BaPtCu₄ (#187) was studied in PBEsol, where its ρ_0λ within the basal plane equals 25.97 10⁻¹⁶ Ω m², its product of resistivity and electron mean free path along the c direction equals 17.37 10⁻¹⁶ Ω m², its isotropic Poisson ratio (VRH) equals 0.332, its speed of sound (longitudinal, polycrystalline) equals 4.010 km s⁻¹, its v_t (polycrystal) equals 2.010 km s⁻¹ and its θ_D from the mean sound velocity equals 262.7 K. SrYZn2Si2 (P-3m1) was studied in PBEsol, where its ρ_0λ within the basal plane equals 16.98 10⁻¹⁶ Ω m², its product of resistivity and electron mean free path along the c direction equals 73.61 10⁻¹⁶ Ω m², its isotropic Poisson ratio (VRH) equals 0.214, its speed of sound (longitudinal, polycrystalline) equals 5.368 km s⁻¹, its v_t (polycrystal) equals 3.237 km s⁻¹ and its θ_D from the mean sound velocity equals 386.3 K. V2C (R-3m) was studied in GAM, where its ρ_0λ within the basal plane equals 11.04 10⁻¹⁶ Ω m² and its product of resistivity and electron mean free path along the c direction equals 8.709 10⁻¹⁶ Ω m². TaS (#109) was studied in PBEsol, where its ρ_0λ within the basal plane equals 8.695 10⁻¹⁶ Ω m² and its product of resistivity and electron mean free path along the c direction equals 17.87 10⁻¹⁶ Ω m². Zr₂CSb (#166) was studied in r2SCAN, where its ρ_0λ within the basal plane equals 9.538 10⁻¹⁶ Ω m² and its product of resistivity and electron mean free path along the c direction equals 27.29 10⁻¹⁶ Ω m². Ta2AuAl (I4/mmm) was studied in PBEsol, where its ρ_0λ within the basal plane equals 9.792 10⁻¹⁶ Ω m², its product of resistivity and electron mean free path along the c direction equals 18.46 10⁻¹⁶ Ω m² and its isotropic Poisson ratio (VRH) equals 0.371. Within PBEsol, AgSb₃ (#123) is found to have a ρ_0λ within the basal plane of 7.556 10⁻¹⁶ Ω m² and a product of resistivity and electron mean free path along the c direction of 14.32 10⁻¹⁶ Ω m². Within r²SCAN+D3(BJ), YZrC2 (P4/mmm) (on the lattice of YZrN2) is found to have a ρ_0λ within the basal plane of 9.261 10⁻¹⁶ Ω m² and a product of resistivity and electron mean free path along the c direction of 9.335 10⁻¹⁶ Ω m². Within r2SCAN, LaPd2Sb (R-3m) is found to have a ρ_0λ within the basal plane of 14.81 10⁻¹⁶ Ω m² and a product of resistivity and electron mean free path along the c direction of 28.43 10⁻¹⁶ Ω m². Within r2SCAN, Pd₃Al (#139) is found to have a ρ_0λ within the basal plane of 12.70 10⁻¹⁶ Ω m² and a product of resistivity and electron mean free path along the c direction of 8.139 10⁻¹⁶ Ω m². Hf₂NiAu (#99) (in the Ti₂NiAu lattice) was studied in PBEsol, where its ρ_0λ within the basal plane equals 11.08 10⁻¹⁶ Ω m² and its product of resistivity and electron mean free path along the c direction equals 14.84 10⁻¹⁶ Ω m². Within PBEsol, TiRu₂CN₂ (#164) is found to have a ρ_0λ within the basal plane of 10.54 10⁻¹⁶ Ω m², a product of resistivity and electron mean free path along the c direction of 9.525 10⁻¹⁶ Ω m², an isotropic Poisson ratio (VRH) of 0.352, a speed of sound (longitudinal, polycrystalline) of 7.105 km s⁻¹, a v_t (polycrystal) of 3.392 km s⁻¹ and a θ_D from the mean sound velocity of 535.7 K. WRuN2 (P3m1) was studied in r2SCAN (remark: doubtful: it relaxed to a cell whose proportions differ from the given one's by over 8%), where its ρ_0λ within the basal plane equals 14.10 10⁻¹⁶ Ω m² and its product of resistivity and electron mean free path along the c direction equals 28.91 10⁻¹⁶ Ω m². TaZrC₂ (#160) (in the TaNbC₂ lattice) was studied in PBEsol, where its ρ_0λ within the basal plane equals 10.10 10⁻¹⁶ Ω m² and its product of resistivity and electron mean free path along the c direction equals 20.72 10⁻¹⁶ Ω m². Within r2SCAN, body-centered cubic Ba (+1.5% biaxial strain parallel to (001)) is found to have a ρ_0λ within the basal plane of 25.90 10⁻¹⁶ Ω m², a product of resistivity and electron mean free path along the c direction of 27.40 10⁻¹⁶ Ω m², an energy relative to the unstrained structure of 1.175 meV per atom and an average of the two in-plane principal stresses (tension taken as positive) of 0.191 GPa. BaAgGe (P-6m2) was studied in LDA, where its ρ_0λ within the basal plane equals 12.45 10⁻¹⁶ Ω m² and its product of resistivity and electron mean free path along the c direction equals 27.77 10⁻¹⁶ Ω m². CdZrAg (P63/mmc) was studied in PBEsol, where its ρ_0λ within the basal plane equals 39.54 10⁻¹⁶ Ω m², its product of resistivity and electron mean free path along the c direction equals 6.905 10⁻¹⁶ Ω m², its isotropic Poisson ratio (VRH) equals 0.328, its speed of sound (longitudinal, polycrystalline) equals 4.260 km s⁻¹, its v_t (polycrystal) equals 2.154 km s⁻¹ and its θ_D from the mean sound velocity equals 269.4 K. Within PBEsol, PdSe (#131) (under 6 GPa pressure) is found to have a ρ_0λ within the basal plane of 67.99 10⁻¹⁶ Ω m² and a product of resistivity and electron mean free path along the c direction of 34.91 10⁻¹⁶ Ω m². Within PBEsol, Y₂Pt₃Zn (#166) is found to have a ρ_0λ within the basal plane of 21.27 10⁻¹⁶ Ω m², a product of resistivity and electron mean free path along the c direction of 10.42 10⁻¹⁶ Ω m², an isotropic Poisson ratio (VRH) of 0.316, a speed of sound (longitudinal, polycrystalline) of 4.357 km s⁻¹, a v_t (polycrystal) of 2.261 km s⁻¹ and a θ_D from the mean sound velocity of 287.6 K. MoNiAu₂ (#99) was studied in r2SCAN, where its ρ_0λ within the basal plane equals 8.304 10⁻¹⁶ Ω m² and its product of resistivity and electron mean free path along the c direction equals 13.39 10⁻¹⁶ Ω m². AuCu₂Zn (#119) was studied in r2SCAN, where its ρ_0λ within the basal plane equals 8.176 10⁻¹⁶ Ω m² and its product of resistivity and electron mean free path along the c direction equals 7.107 10⁻¹⁶ Ω m². SiAs (#107) (in the GeAs lattice) was studied in LDA, where its ρ_0λ within the basal plane equals 8.306 10⁻¹⁶ Ω m² and its product of resistivity and electron mean free path along the c direction equals 55.90 10⁻¹⁶ Ω m². W (Im-3m) (+1% uniaxial strain along [111]) was studied in r²SCAN+rVV10, where its ρ_0λ within the basal plane equals 8.635 10⁻¹⁶ Ω m², its product of resistivity and electron mean free path along the c direction equals 8.719 10⁻¹⁶ Ω m², its energy relative to the unstrained structure equals 1.340 meV per atom and its stress along the uniaxial loading direction (positive for tension) equals 3.071 GPa. YZrGe (#129) was studied in PBEsol, where its ρ_0λ within the basal plane equals 13.63 10⁻¹⁶ Ω m², its product of resistivity and electron mean free path along the c direction equals 27.98 10⁻¹⁶ Ω m², its isotropic Poisson ratio (VRH) equals 0.279, its speed of sound (longitudinal, polycrystalline) equals 4.893 km s⁻¹, its v_t (polycrystal) equals 2.709 km s⁻¹ and its θ_D from the mean sound velocity equals 318.8 K.